First-principles data

[r2SCAN+U] CeB2O4Cl (space group P-1, No. 2): EFG tensor eigenvalue Vzz for Cl = -3.75 ×10²¹ V/m², quadrupole asymmetry parameter for chlorine = 0.69, Cl quadrupolar coupling constant CQ (absolute value) = 7.42 MHz, highest NQR transition frequency for Cl = 3.99 MHz
[r2SCAN+rVV10] La6As2P3S (space group C2/m): interband imaginary permittivity ε″ at 0.5 eV = 0.64, interband imaginary permittivity ε″ at 0.75 eV = 0.23, interband imaginary permittivity ε″ at 1 eV = 0.24, interband imaginary permittivity ε″ at 1.25 eV = 1.4, interband imaginary permittivity ε″ at 1.5 eV = 4.2, interband imaginary permittivity ε″ at 2 eV = 6.9
[r2SCAN+rVV10] CaSb (space group P-62m), 121Sb Mössbauer spectrum: ⟨δ⟩ relative to InSb = 0.36 mm/s
[r2SCAN+U] Ti4BCl6 (space group P-421m): me* = 4.10 mₑ
[r²SCAN] BaAuGa3 (space group I4mm): hyperbolic spectral bandwidth Δ(ħω) = 0.00 eV, mean interband ε″ (800–2500 nm) = 29
[r2SCAN shifted to the HSE06 gap] K3NaZn2Sn2 (space group Pm, No. 6): calculated optical absorption onset relative to Eg = 0.39 eV, energy at which direct absorption first reaches 10 per micrometre = 1.72 eV, α_dir(589 nm) = 44 per μm, ideal solar conversion efficiency of a 0.5 micron thick PV cell without phonon-assisted absorption = 9.6 %
[r²SCAN] NbNiRuIr (space group Pmmm, No. 47): C44 = 190 GPa, C55 = 192 GPa, C66 = 189 GPa
[r2SCAN+rVV10] Tl2ThAs2O6 (space group C2/m): shortest As–O bond length = 1.77 Å, shortest Th–O bond length = 2.30 Å, shortest Tl–O bond length = 2.95 Å
[r²SCAN] Y3MgN (space group Cmmm, No. 65): unscreened plasma energy of the conduction electrons = 1.62 eV, minimum unscreened plasma energy over polarizations = 1.10 eV, position of the lowest plasmon resonance = 8.08 eV, solar absorptivity of the opaque material = 52 %, light transmittance τv of a 10 nm layer = 30 %, hyperbolic spectral bandwidth Δ(ħω) = 0.00 eV
[r2SCAN+U] BaFe2AmO5 (space group P4/mmm, No. 123): density of states at the Fermi level with spin-orbit coupling = 0.10 per eV per atom
[r²SCAN] MnPt6Au (space group P4/mmm, No. 123): C11 = 295 GPa, C12 = 209 GPa, C13 = 193 GPa, C33 = 301 GPa, C44 = 82.8 GPa, C66 = 99.4 GPa
[r²SCAN] SrCdSbH (space group P3m1, No. 156): formation energy = -0.66 eV atom⁻¹
[r²SCAN] Nb2W3B2 (space group C2/m, No. 12): volume = 13.5 Å³/atom
[r²SCAN] Zr4Pt (space group I4/m, No. 87): unscreened plasma energy of the conduction electrons = 3.96 eV, minimum unscreened plasma energy over polarizations = 3.58 eV, position of the lowest plasmon resonance = 16.46 eV, −Re(ε)/Im(ε) at a wavelength of 633 nm = 0.35, solar absorptivity of the opaque material = 36 %, light transmittance τv of a 10 nm layer = 23 %
[r2SCAN+rVV10] C15H12N4O2 (space group P-1, No. 2): hole effective mass at 7° from [10−1] = 6.1 mₑ, hole effective mass at 14° from [101] = 23 mₑ
[r2SCAN+U+rVV10] KMnCl4 (space group C2/c, No. 15): shortest Mn–Cl bond length = 2.28 Å, shortest K–Cl bond length = 3.07 Å
[r²SCAN] LaBi2O6 (space group P-31m, No. 162): bulk resistivity times mean free path along the axis where the product is largest = 132 ×10⁻¹⁶ Ω m²
[r²SCAN] Mg2Pt2In (space group Immm, No. 71): shortest Pt–Pt bond length = 2.61 Å, shortest Pt–In bond length = 2.67 Å, shortest Mg–Pt bond length = 2.75 Å
[r2SCAN+rVV10] Ba2Pa(SH)S4 (space group Cmc21, No. 36): energy separation ΔE to the next valence band = 0.00 eV
[r²SCAN] SrAg2In2 (space group C2/m, No. 12): formation energy = -0.33 eV atom⁻¹
[r2SCAN+rVV10] Ba2InPbP (space group P21/m, No. 11): density of states at the Fermi level = 0.027 per eV per atom
[r²SCAN] Sr3AgF7 (space group Cmcm, No. 63): avg. Bader charge (Ag) = 0.74 e, avg. Bader charge (Sr) = 1.72 e, avg. Bader charge (F) = -0.84 e
[r2SCAN+U+rVV10] Tl2Mn3Cl8 (space group C2/m): electron effective mass in a direction tilted 29 degrees from the perpendicular to the ab plane = 4.4 mₑ, me*[010] = 5.6 mₑ, electron m* at 9° relative to [10−1] = 6.3 mₑ
[r²SCAN] La2Pt3Sb (space group Fmmm), 121Sb Mössbauer spectrum: Sb isomer shift relative to InSb = 1.42 mm/s, Sb quadrupole coupling constant = 6.28 mm/s, EFG tensor eigenvalue Vzz for Sb = -14.3 ×10²¹ V/m², quadrupole asymmetry parameter for antimony = 0.06
[r²SCAN] HoPd3S4 (space group Pm-3n, No. 223): reflectance at a wavelength of 450 nm = 38 %, reflectance at a wavelength of 550 nm = 39 %, reflectance at a wavelength of 633 nm = 43 %, reflectance at a wavelength of 650 nm = 41 %
[r²SCAN] SrYbZn2O2S2 (space group P3m1): L* value = 44, CIELAB a* = 9, CIE 1976 b* coordinate = -1, C*ab = 9
[r²SCAN] NaCl3 (space group Pm-3n, No. 223): interband imaginary permittivity ε″ at 0.5 eV = 12, interband imaginary permittivity ε″ at 0.75 eV = 8.9, interband imaginary permittivity ε″ at 1 eV = 7.3, interband imaginary permittivity ε″ at 1.25 eV = 4.2, interband imaginary permittivity ε″ at 1.5 eV = 2.4, interband imaginary permittivity ε″ at 2 eV = 1.1
[r2SCAN+U] MnGaF5 (space group C2/c): C46 = -2.9 GPa
[r2SCAN+rVV10 shifted to the HSE06 gap] KUI2Br8 (space group P-1): long-wavelength refractive index = 2.04, ε_inf = 4.16, 589 nm refractive index = 2.33, Δn (long-wavelength limit) = 0.584, optical anisotropy Δn (589 nm) = 0.909, energy at which direct absorption first reaches 1 per micrometre = 2.05 eV
[r²SCAN] Y3GaS2 (space group Immm, No. 71): plasma frequency = 2.94 eV, RMS Fermi velocity = 6.50 ×10⁵ m/s, product of electrical resistivity ρ and carrier mean free path λ = 37.1 ×10⁻¹⁶ Ω m², lowest Drude plasma frequency = 2.58 eV, max. plasma freq. = 3.13 eV, ρλ along the most favorable axis = 32.2 ×10⁻¹⁶ Ω m²
[r2SCAN+rVV10] NaCuCl4 (space group P21/c, No. 14): formation energy = -1.10 eV atom⁻¹
[r²SCAN] Y11Ni4Al9 (space group Cmmm, No. 65): formation energy = -0.50 eV atom⁻¹